compound	symmetry	functional	result
Cu3NiCa2Ge4	#115	r2SCAN meta-GGA	average Bader charge of Ca 1.41 e; average Bader charge of Ni -0.30 e; average Bader charge of Cu -0.30 e; average Bader charge of Ge -0.41 e
Hg2PdCs2H4	#139	r2SCAN meta-GGA	average Bader charge of Cs 0.81 e; average Bader charge of Pd -0.01 e; average Bader charge of Hg -0.11 e; average Bader charge of H -0.35 e
Cr2N	P-31m	r2SCAN meta-GGA	average Bader charge of Cr 0.83 e; average Bader charge of N -1.65 e
C9H18AgClN6S3	#161	r2SCAN+rVV10	average Bader charge of Ag 0.45 e; average Bader charge of C 0.51 e; average Bader charge of N -1.26 e; average Bader charge of H 0.20 e; average Bader charge of S -0.07 e; average Bader charge of Cl -0.73 e
In2CaSrBr6	#146	r2SCAN+rVV10	average Bader charge of Sr 1.59 e; average Bader charge of Ca 1.57 e; average Bader charge of In 0.75 e; average Bader charge of Br -0.78 e
Ba2Pd6AgSb	C2/m	r2SCAN meta-GGA	average Bader charge of Ba 1.34 e; average Bader charge of Pd -0.45 e; average Bader charge of Ag -0.22 e; average Bader charge of Sb 0.27 e
Cr2Cu3O8	#2	r2SCAN+U	average Bader charge of Cu 1.24 e; average Bader charge of Cr 2.12 e; average Bader charge of O -1.00 e
AuNi3Hf2	#99	r2SCAN meta-GGA	average Bader charge of Hf 1.61 e; average Bader charge of Ni -0.71 e; average Bader charge of Au -1.08 e
La4ScSb5	I4/mmm	r2SCAN+rVV10	average Bader charge of La 1.58 e; average Bader charge of Sc 1.63 e; average Bader charge of Sb -1.59 e
Zn8NbZr2Sc	#160	r2SCAN meta-GGA	average Bader charge of Sc 1.40 e; average Bader charge of Zr 1.19 e; average Bader charge of Nb 0.44 e; average Bader charge of Zn -0.53 e
Na2Ti3O7-type lithium trititanate	-	r2SCAN meta-GGA	average Bader charge of Li 0.90 e; average Bader charge of Ti 2.32 e; average Bader charge of O -1.25 e
Cs3GdSb2O6	P-3m1	r2SCAN meta-GGA	average Bader charge of Cs 0.82 e; average Bader charge of Gd 2.22 e; average Bader charge of Sb 1.70 e; average Bader charge of O -1.35 e